Compound  Symmetry  Theory  Result
ScSbTe  Pnma  r2SCAN+rVV10  stiffness coefficient c44 39.2 GPa; stiffness coefficient c55 39.1 GPa; stiffness coefficient c66 62.4 GPa
Th6Mn23-type Zr6Fe23  Fm-3m  r²SCAN  stiffness coefficient c11 219 GPa; stiffness coefficient c12 111 GPa; stiffness coefficient c44 73.8 GPa
YRhGe  Pnma  r²SCAN  stiffness coefficient c44 79.0 GPa; stiffness coefficient c55 58.9 GPa; stiffness coefficient c66 67.9 GPa
YO2  P-1  r²SCAN  stiffness coefficient c11 206 GPa; stiffness coefficient c12 85.3 GPa; stiffness coefficient c13 88.5 GPa; stiffness coefficient c22 243 GPa; stiffness coefficient c23 97.7 GPa; stiffness coefficient c33 223 GPa